First-principles data

Compound & System & Method & Remark & -1/-2 trap level above the silicon valence band edge [eV] \\
\hline
a Si vacancy near the interface of Al2O3 on Si(001) & 0.2 Å into the Si from interface 1, the upper (001) face of Si against Al2O3, at a site bonded to 2 O + 2 Si & r2SCAN meta-GGA & one site in one model; one charge is only metastable; includes a wider rearrangement of the stack; the carrier is trapped on other atoms nearby; its rebonding leaves an atom further out short of a bond; not converged with the cell's size; the same calculation in HSE06 missed its lab check & 1.12 \\